Simulation summary

BaSrZrS4 [I4mm, no. 107]; r2SCAN and r2SCAN+rVV10; largest electrons' part of the Pockels coefficient 0.64 pm/V
BaSrSiO4 [P2_12_12_1, no. 19]; r²SCAN; mean on site force constant (Ba) 108 N/m; mean on site force constant (Sr) 114 N/m; mean on site force constant (Si) 739 N/m; mean on site force constant (O) 242 N/m
Ba2SiO4 [P2_1/m, no. 11]; r²SCAN; rms displacement at 298 K (Ba, a) 0.099 Å; rms displacement at 298 K (Ba, b) 0.110 Å; rms displacement at 298 K (Ba, c) 0.098 Å; rms displacement at 298 K (Si, a) 0.088 Å; rms displacement at 298 K (Si, b) 0.090 Å; rms displacement at 298 K (Si, c) 0.094 Å
Ca2Ag3AsO6 [C2/m, no. 12]; r²SCAN (remark: without LO-TO splitting); top optical phonon 679 cm-1
Bi14Mo5O36 [C2, no. 5]; r²SCAN; elastic constant (C11) 132 GPa; elastic constant (C12) 38.1 GPa; elastic constant (C13) 56.4 GPa; elastic constant (C22) 121 GPa; elastic constant (C23) 54.0 GPa; elastic constant (C33) 117 GPa
Na4ScSbO6 [C2, no. 5]; r²SCAN; isochoric specific heat at 298 K 0.673 J/(g K)
LaGaO3 [Pm-3m]; r²SCAN; highest polar longitudinal frequency 716 cm-1
AlPS4 [I222]; r2SCAN+rVV10; isochoric specific heat at 298 K 0.659 J/(g K)
ScTaO4 [Pnc2, no. 30]; r²SCAN; largest Pockels coefficient 7.20 pm/V; largest n3r 71.8 pm/V; largest n3r over the permittivity along the field 3.18 pm/V
CH4LiN3 [P2_1/c, no. 14]; r2SCAN+rVV10 and r2SCAN; strongest infrared line 3155 cm-1; strongest infrared line's intensity 856 km/mol; total infrared intensity 5095 km/mol; highest polar longitudinal frequency 3472 cm-1
Ca3Cu2Zn2P4 [P-3m1, no. 164], calculated at 600 K; r²SCAN; lattice thermal conductivity within one 100 nm grain (a) 2.7 W/(m K); lattice thermal conductivity within one 100 nm grain (b) 2.7 W/(m K); lattice thermal conductivity within one 100 nm grain (c) 1.3 W/(m K)
HoPt2In [P6_3/mmc, no. 194]; r²SCAN; mean on site force constant (Ho) 106 N/m; mean on site force constant (Pt) 109 N/m; mean on site force constant (In) 139 N/m
In2Ga3P3S3 [Pmm2, no. 25], calculated at 600 K; r²SCAN; median speed (heat carriers along the worst direction) 1.3 km/s; median lifetime (heat carriers along the worst direction) 13 ps
CaCu2O3 [Pmmn], Cu 2p3/2 core level; HSE06; binding energy from the valence band top 929.54 eV
MgPtSi [Pnma]; r²SCAN; vibrational free energy (50 K) 37 meV/atom; vibrational free energy (100 K) 34 meV/atom; vibrational free energy (200 K) 16 meV/atom; vibrational free energy (298 K) -11 meV/atom; vibrational free energy (600 K) -137 meV/atom; vibrational free energy (1000 K) -362 meV/atom
Ba2Lu2O5 [Ima2]; r²SCAN; refractive indices for light polarised (along a) 1.947; refractive indices for light polarised (along b) 1.951; refractive indices for light polarised (along c) 1.941
CrTeS [P3m1, no. 156], calculated at 300 K; r2SCAN+rVV10; frequency below which heat is carried in 100 nm grains (50%) 53 cm-1; frequency below which heat is carried in 100 nm grains (90%) 92 cm-1
FeAs2 [Pnnm, no. 58]; r²SCAN; mean phonon frequency (Fe) 273 cm-1; mean phonon frequency (As) 207 cm-1
AlPSe3S [P1, no. 1]; r2SCAN and r2SCAN+rVV10 (remark: signs depend on the cell's orientation); Pockels coefficient (r42) -1.37 pm/V; Pockels coefficient (r13) 1.30 pm/V; Pockels coefficient (r31) 1.20 pm/V; Pockels coefficient (r23) -1.04 pm/V; Pockels coefficient (r53) 0.96 pm/V; Pockels coefficient (r12) -0.81 pm/V
AlAsO3 [R-3, no. 148], calculated at 600 K; r2SCAN+rVV10; lattice thermal conductivity 15 W/(m K); isotopically pure lattice thermal conductivity 15 W/(m K); lattice thermal conductivity in 100 nm grains 8.9 W/(m K); lattice thermal diffusivity 5.0 mm²/s; isochoric heat capacity 3.02 MJ/(m³ K); heat capacity weighted anharmonic linewidth percent of frequency 2.2
C14 Laves phase KAu2 [P63/mmc]; r²SCAN; rms displacement along one axis at 298 K (K) 0.122 Å; rms displacement along one axis at 298 K (Au) 0.109 Å
LiCdBO3 [P-1, no. 2]; r²SCAN; calculated band gap 3.10 eV
Dy2SnS5 [Pbam], at 600 K; r²SCAN; cubic forces at classical thermal displacements percent of harmonic 23; four phonon percent of heat carrying phonons scattering 9; tunnelling percent of conductivity 14
NiSn(PO4)2 [P21/m]; r2SCAN+U; volume 11.6 Å³/atom